With r²SCAN, we obtain for Pt8Cu2Sn (C2/m, #12) an unscreened plasma energy of the conduction electrons of 3.39 eV, a lowest principal unscreened plasma frequency of 3.23 eV, a plasmonic quality factor −ε1/ε2 at 633 nm of 0.52, a solar absorptance at zero transmittance of 32 %, a daylight transmittance of a 10 nm film of 19 % and a width of the hyperbolic region of 0.00 eV.